Computed values

SrCu2S2 in No. 139, (101) facet, 10.7-Å-thick slab by PBEsol -> average distance from each atom to its closest neighbor 2.425 Å, film thickness (nucleus to nucleus) 9.754 Å, closest atom–atom distance 2.237 Å
ordered Mg0.2Zn0.8S, film with its surfaces parallel to the (11-20) planes, ca. 8 Å thick, in the ordered crystal's own setting, outermost S sites occupied by O by PBE -> average distance from each atom to its closest neighbor 2.044 Å, z_max − z_min of the atomic positions 4.721 Å, nearest-neighbor distance between a substituted site and the rest of the film 1.924 Å